Formula	Space group	System	Theory	Remark	Result
rhombohedral Cs4HgP2(11-20) surface	R-3m	film 9.2 angstroms in thickness	vdW-DF3-opt2	doubtful: it includes the strain energy of another functional's geometry	surface energy per unit area 0.30 J/m^2
monoclinic InGa4AlP6	C2	In-site Mg, 1 in every 4 substituted	DFT (LDA)	-	calculated largest gap near E_F 1.330 eV; calculated occupied-unoccupied gap 0.000 eV
orthorhombic Ru2Ni3Si5	Cmmm	-	DFT-r2SCAN	-	ρ 7.425 g/cm3; average nearest-neighbour interatomic distance 2.418 Å; a 4.024 Å; cell length b 19.78 Å; lattice constant c 2.915 Å; mean bond length at the Si site for 14-fold coordination 2.635 Å
monoclinic LiOsCl6	C2/m	-	PBE0	-	calculated largest gap near E_F 2.670 eV; calculated occupied-unoccupied gap 2.670 eV; max. atomic spin moment m_s 1.896 μB
cubic MgHfFe4	F-43m	-	PBEsol+DMFT	-	largest persistent d-electron local moment in the paramagnet 1.231 μB; largest instantaneous d-shell magnetic moment 2.114 μB
In2NP	P3m1	-	DFT-r2SCAN	-	a 3.848 Å; lattice constant c 25.39 Å
orthorhombic Ni7Cu5	Pmm2	-	MACE-MPA-0 (machine-learned potential)	-	formation energy 0.01 eV per atom
monoclinic TaW2S6	Cm	-	PET-OMAD-S (machine-learned potential)	doubtful: it includes the strain energy of another functional's geometry	formation energy -0.99 eV per atom
trigonal Hf3ZrS7Se	P3m1	S-site Te (site 1 of 7), 1 in every 28 substituted	HSE06+D3(BJ)	-	substitution energy 1.45 eV
orthorhombic TiPt2(010) surface	Immm	film 9.4 angstroms in thickness	HSE03+SOC	doubtful: it includes the strain energy of another functional's geometry	surface energy per unit area 2.74 J/m^2
rhombohedral RhIrB2O6	R-3	-	TPSSh	-	calculated largest gap near E_F 2.406 eV; calculated occupied-unoccupied gap 2.406 eV
rhombohedral AgNO3	R-3c	Ag-site Cd, 1 in every 6 substituted	DFT-HSE06	doubtful: it includes the strain energy of another functional's geometry	substitution energy 0.08 eV